Within r²SCAN+rVV10//rev-vdW-DF2, the reaction CHNH2* → CNH2* + H* on Si-terminated NbSi2(10-12) (remark: the same calculation in rev-vdW-DF2 missed its lab check; the surface itself rearranges) is found to have an activation barrier from the adsorbed reactant of 0.82 eV.
HCN_ads on ruthenium (10-11) was studied in RPBE//rev-vdW-DF2 (remark: the same calculation in rev-vdW-DF2 missed its lab check), where its adsorption energy (negative if bound) equals -1.60 eV and its formation energy (against CH4(g), NH3(g) and H2(g)) equals 1.60 eV.
the reactant complex of the gas-phase abstraction Co(tmeda)Cl2 + CH3 → Co(tmeda)Cl + CH3Cl (triplet; tmeda: tetramethylethylenediamine) was studied in ωB97X-D3(BJ) (remark: spin-contaminated), where its Co-Cl distance (bond that the reaction breaks) equals 2.22 Å, its Co-Cl Mayer bond order (bond that the reaction breaks) equals 0.87, its C-Cl distance (bond that the reaction forms) equals 2.93 Å and its C-Cl Mayer bond order (bond that the reaction forms) equals 0.00.
A Si atom (bonded to 4 Si at 2.38 to 2.60 Å; 1.9 Å from the defect's centre; 4.1 Å into the Si from the interface) at a Si vacancy (charge 0; 5.1 Å into the Si from the interface) in a stack of Si4O5N2 on Si(001) was studied in HSE06 ΔSCF (remark: atoms' shifts narrowly missed their lab check; one small model of the interface; the frozen core made Si's shifts 12% too large in test molecules), where its core-level Si 2p binding-energy shift (relative to the same atom without the defect) equals 0.49 eV.
Within RPBE//rev-vdW-DF2, an adsorbed H atom on Si-terminated tetragonal MoSi₂(112) in the presence of preadsorbed Cl (4.8 atoms nm⁻²) (supercell area of 1.24 nm²) (remark: the same calculation in rev-vdW-DF2 missed its lab check on clean surfaces) is found to have a formation energy (against H2(g)) of -0.10 eV and a change in adsorption energy from the clean surface (positive if weaker) of 0.38 eV.
Within r²SCAN+rVV10, the reaction Al-O + H2S → Al-SH + H-O of one molecule with one Al-O bond in amorphous Al2O3 (at one 1.88 Å bond picked for a low transition state and for a low product, with the attacked Al bonded to 5 O, and the leaving O to 3 Al at angles of 94° and 131° to the bond) (remark: a learned potential made the glass; other bonds change too) is found to have a zero-point correction to the energy of the molecule beside the bond before it reacts (relative to the free gas and the empty glass) of 0.13 eV.
The O-O pair (interstitial O) in RuAl (Pm-3m) (CsCl type structure, 108-site supercell) was studied in PBEsol on rescaled r²SCAN geometries (remark: not checked against measurements; the interaction reaches far, so further shells and periodic images may matter), where its binding energy (of the most stable configuration found, positive if they attract) equals -0.219 eV.
Within r2SCAN, an extra hydrogen atom in an interstitial position near the (001) Si/SiO₂ boundary (atomistic model 2) (0.1 Å into the Si from interface 2, bonded to 2 Si at charge +1, bonded to 1 Si at charge -1, Fermi level at the VBM of Si, against H2 molecules) (remark: one site in one model; not checked against measurements) is found to have a formation energy (charge +1) of 0.48 eV, a formation energy (charge 0) of 0.82 eV and a formation energy (charge -1) of 1.75 eV.
Within r²SCAN ΔSCF, an O atom (neighbours Zn at 1.96 Å (which has 4 O), Zn at 1.99 Å (5 O), In at 2.08 Å (4 O), Zn at 2.16 Å (4 O); 3.14 Å from the defect) at an O vacancy holding one H (charge +1; as H on metal; the missing O was bonded to 2 In and 1 Ga; nearest metals Ga at 1.5 Å, In at 2.2 Å, In at 2.7 Å, Ga at 3.5 Å and Ga at 3.6 Å) in a-InGaZnO₄ cooled at a rate of 270 × 10¹² K/s (remark: not checked against measurements; a learned potential made the glass; without the cell's charged background, about 0.2 eV higher per unit of positive charge) is found to have a core-level O 1s binding-energy shift (relative to its element's mean in the defect-free film) of -0.23 eV.
Within RPBE + transition-state theory with r²SCAN vibrations, a Ca-site vacancy (V_Ca) in calcium monosilicide (CaSi) (Cmcm) (remark: the same calculation in r2SCAN missed its lab check on diffusion in compounds) is found to have a log10 of the defect's own diffusion coefficient in cm²/s at 300 °C (along a) of -11.8.
The B–C complex (B_Si–C_Si) in β-silicon nitride (charge 0, C1 symmetry, local vibrational mode: the 2nd highest of 5) was studied in r2SCAN (remark: may lie within the host's longitudinal optical band), where its isotope shift of the harmonic wavenumber (¹⁵N in place of ¹⁴N at an N 1.42 Å from the defect's C) equals -4.5 cm-1.
Within PBEsol, rutile TiO2 with 2 La for Ti and 2 interstitial H in 8 formula units (lowest arrangement found, stress-free, space group P1, the ideal rutile cell's axes a ≤ b) (remark: the same calculation in PBEsol on the r2SCAN+rVV10 structure missed its lab check; the rutile cell is probably only metastable; the rutile cell is partly reconstructed) is found to have an optical permittivity along a of 4.99, an optical permittivity along b of 5.13 and an optical permittivity along c of 5.53.
Within r²SCAN+rVV10//rev-vdW-DF2, the reaction TaBr* + H* → Ta* + HBr* on Si-terminated TaSi₂(10-12) (remark: the same calculation in rev-vdW-DF2 missed its lab check; the saddle is mainly another motion than the bond's breaking) is found to have an activation barrier from the separately adsorbed reactants of 3.05 eV.
The reaction O-H* + Hf(MeCp)2Me2 → O-Hf(MeCp)2Me* + CH4 (Hf(MeCp)2Me2 = dimethylbis(methylcyclopentadienyl)hafnium) at a full inhibitor layer of butanethiol (bound by BuSH + OH* → C4H9S* + H2O; 3.3 per nm²) on OH-terminated amorphous HfO₂ (6.7 OH nm⁻²) (supercell area 1.19 nm², p_gas = 10 Pa) was studied in transition-state theory on rev-vdW-DF2//r²SCAN+rVV10 (remark: not checked against measurements; a surface atom is drawn up, over an unknown barrier; an unconfirmed saddle; one patch of a glass that a learned potential made; with estimated vibrations), where its log10 of the rate constant of the reaction from the adsorbed state in s⁻¹ (250 °C) equals -8.8.
Al–Re vacancy pair in Al₆Re (Cmcm) was studied in PBEsol + transition-state theory with r²SCAN vibrations (remark: the same calculation in r2SCAN missed its lab check on diffusion in compounds; a lower path may exist; may depend on the cell's size), where its log10 of the defect's own diffusion coefficient in cm²/s at 300 °C (along c) equals -25.8.
Within scalar-relativistic ωB97M-V, the Rb–Rb pair (neutral atoms, isolated) (most stable electronic state found, E = 0 for the dissociated atoms) (remark: not checked against measurements) is found to have an interaction energy (2.2 Å apart) of 4.082 eV, an interaction energy (2.4 Å apart) of 2.136 eV, an interaction energy (2.6 Å apart) of 1.082 eV, an interaction energy (2.8 Å apart) of 0.478 eV, an interaction energy (3 Å apart) of 0.101 eV and an interaction energy (3.25 Å apart) of -0.209 eV.
Within HSE06 on r²SCAN geometries, an In atom (neighbours O at 2.13, 2.14, 2.15, 2.21, 2.23 and 2.40 Å; nearest metal Zn at 3.01 Å; 3.5 Å from the defect) at an O vacancy (charge +1; the missing O was bonded to 3 In; nearest metals In at 1.9 Å, In at 2.1 Å, In at 2.7 Å, Zn at 3.0 Å and Zn at 3.3 Å) in non-crystalline In-Zn oxide of metal composition In:Zn = 1:1 (remark: not checked against measurements; a learned potential made the glass; this method's Ga and In couplings were 30 to 70% too small in two measured radicals; the isotropic part lacks core polarization; this form is never the stable one in HSE06) is found to have an isotropic ¹¹⁵In hyperfine coupling of -16.8 MHz, a principal ¹¹⁵In hyperfine value (smallest in size) of -16.4 MHz, a principal ¹¹⁵In hyperfine value (middle in size) of -17.0 MHz and a principal ¹¹⁵In hyperfine value (largest in size) of -17.1 MHz.
Within r²SCAN+rVV10, Rh_6 on 2D hexagonal BN (monolayer) (no chemical reaction with the support) (remark: this method missed its lab check) is found to have an energy of the heaped or upright form less the flat-lying form of -2.59 eV.
Co migration by the vacancy mechanism in Al3Sc (Pm-3m) (on Al's site, paired with a vacancy of Al) was studied in PBEsol on r²SCAN geometries (remark: not checked against measurements; activation energies built on it missed their lab check), where its migration barrier (in all three dimensions) equals 1.48 eV and its top of the highest hop in which the guest moves (above the lowest guest-vacancy pair) equals 1.48 eV.
Within PBE0-D3(BJ), the gas-phase reaction RhI → Rh + I (remark: spin-orbit coupling is treated only roughly) is found to have a Rh-I distance to the leaving ligand in the reactant of 2.549 Å, a total Wiberg-Mayer bond order to the leaving ligand of 0.87, a relaxed force constant of the bond that breaks of 155 N/m, a Bader charge on the leaving ligand in the reactant of -0.39 e and an electronic dissociation energy to unrelaxed fragments of 315 kJ/mol.
Within r²SCAN with half a core hole, an O atom (of a hydroxyl; neighbours In at 2.14 Å (which has 5 O), In at 2.20 Å (6 O), Zn at 2.47 Å (5 O); H at 0.994 Å; 0.99 Å from the defect) at interstitial H (charge +1; as a hydroxyl; nearest metals In at 2.5 Å, In at 2.7 Å, In at 2.7 Å, Zn at 2.8 Å and Zn at 3.0 Å) in amorphous InGaZnO_x (In/Ga/Zn molar ratio 5/1/6) (1 eV smearing, energy calibration from the experimental ZnO peak position) (remark: not checked against measurements; a learned potential made the glass) is found to have a peak cross-section of the O K-edge absorption (1st of 2 peaks) of 0.87 Mb and a peak cross-section of the O K-edge absorption (2nd of 2 peaks) of 1.79 Mb.
a Si DB backed by three Si atoms near the Si(001)/HfO₂ interface (at a depth of 0.6 Å in Si, measured from interface 1 between its upper (001) face and HfO₂) was studied in HSE06 (remark: one site in one model), where its net spin moment (charge state 0) equals 1 μB, its length of the Si atom's shortest bond, to Si (charge state 0) equals 2.335 Å, its intrinsic atomic orbital (IAO) charge of the Si atom (charge state 0) equals -0.06 e and its largest Hirshfeld spin of one atom, on Si (charge state 0) equals 0.55 μB.
the gas-phase reaction ZrCpCl3 → ZrCl3 + Cp was studied in a collision-limit estimate on CCSD(T)//PBE0-D3(BJ) (remark: not checked against measurements), where its log10 of an upper bound on the high-pressure rate constant in s⁻¹ (200 °C) equals -25.6, its log10 of an upper bound on the high-pressure rate constant in s⁻¹ (300 °C) equals -17.6 and its log10 of an upper bound on the high-pressure rate constant in s⁻¹ (400 °C) equals -11.9.
NiAl(110) + 13.0 Cl/nm² (adsorbed on the bare surface) (0.92 nm² supercell) was studied in r²SCAN+rVV10 (remark: a rebuilt layer, which a real surface needn't reach), where its mean Bader charge before the modification (surface Ni bonded to 1 Cl of the added atoms) equals -1.81 e, its mean Bader charge after the modification (surface Ni bonded to 1 Cl of the added atoms) equals -1.17 e, its mean length of the intact back bonds to Al before the modification (surface Ni bonded to 1 Cl of the added atoms) equals 2.442 Å and its mean length of the intact back bonds to Al after the modification (surface Ni bonded to 1 Cl of the added atoms) equals 2.448 Å.
SrCu₂Sb₂ (P4/nmm) (after r2SCAN structural relaxation) was studied in r2SCAN, where its product ρλ of resistivity and mean free path (constant mean free path, along a) equals 14.7 ×10⁻¹⁶ Ω m², its product ρλ of resistivity and mean free path (constant mean free path, along c) equals 50.4 ×10⁻¹⁶ Ω m² and its product ρλ of resistivity and mean free path (constant mean free path, from the conductivity's mean over directions) equals 19.3 ×10⁻¹⁶ Ω m².
the metal-to-metal interface of bcc W(001) with an interfacial O dose of 8.3 × 10¹⁴ at/cm² (bottom layer named first, in-plane close-packed directions parallel) was studied in PBEsol + Landauer transport (remark: the same calculation in r2SCAN missed its lab check on sharp joins of pure metals; an idealized interface; a lower structure may exist), where its specific resistance equals 1.25 fΩ m², its mean electron reflection probability equals 54.5 % and its Landauer conductance per area equals 0.4362 ×10¹⁵ S/m².
Within r²SCAN-D4//rev-vdW-DF2, the sublimation reaction 2 HfI₄(s) → Hf₂I₈(g) (structural motif: chains, space group: C2/c, formula units per primitive cell: 4) (remark: the same calculation in rev-vdW-DF2 missed its lab check on differences between like compounds) is found to have a static sublimation energy (no vibrations) of 164.7 kJ/mol and a sublimation enthalpy at 298 K of 159.8 kJ/mol.
adsorbed SiH₃ on bare Mo(110) (0.89 intact molecules per nm²) was studied in RPBE (remark: the same calculation in r2SCAN+rVV10 missed its lab check; at best metastable, as a reacted form is lower in r2SCAN+rVV10), where its adsorption energy (negative if bound) equals -3.23 eV.
Within transition-state theory on RPBE//r²SCAN+rVV10, the etch step (*O)3SiF + HF(g) → (*O)2SiF2 + *OH (HF breaking the Si-O back bond) on a-SiO₂ (1.4 free OH nm⁻²) (central Si with r(Si–F) = 1.58 Å and r(Si–O) = 1.63, 1.63, 1.65 Å before reaction, scissile bond 1.65 Å, A_cell = 1.45 nm²) (remark: r2SCAN+rVV10 missed its lab check on barriers; one patch of a glass that a learned potential made; one site of one small amorphous model; other bonds change too; the surface is metastable, as it has a lower form) is found to have a log10 of the rate of crossing the barrier in s⁻¹ (from the gas at 1 Torr, per free site, 25 °C) of -17.2, a log10 of the rate of crossing the barrier in s⁻¹ (from the gas at 1 Torr, per free site, 250 °C) of -8.8, a log10 of the rate of crossing the barrier in s⁻¹ (from the gas at 1 Torr, per free site, 600 °C) of -4.3, a log10 of the rate constant of crossing the barrier in s⁻¹ (from the adsorbed state, 25 °C) of -11.7, a log10 of the rate constant of crossing the barrier in s⁻¹ (from the adsorbed state, 250 °C) of -1.4 and a log10 of the rate constant of crossing the barrier in s⁻¹ (from the adsorbed state, 600 °C) of 4.0.
the gas-phase ion-pair formation e⁻ + AlH2Me → AlH2⁺ + CH3⁻ + e⁻ was studied in PBE0-D3(BJ)//ωB97X-D3(BJ) (remark: not checked against measurements), where its thermochemical threshold energy at 0 K equals 10.64 eV.
Within PBEsol on r²SCAN geometries, W in solid solution in RuTi (Pm-3m) (chemical potentials bounded by the elemental phases or spontaneous vacancy formation, competing compounds not considered) (remark: the same calculation in r2SCAN missed its lab check) is found to have an equilibrium activation energy of diffusion by Ti vacancies, from its most stable site (Ru-rich) of 5.70 eV and an equilibrium activation energy of diffusion by Ti vacancies, from its most stable site (Ti-rich) of 9.18 eV.
gaseous TaCl2(OEt)⁻ (doublet, anion of: dichloro(ethoxo)tantalum) was studied in r²SCAN-D4//ωB97X-D3(BJ), where its electronic energy of the quartet relative to the doublet equals 0.12 eV.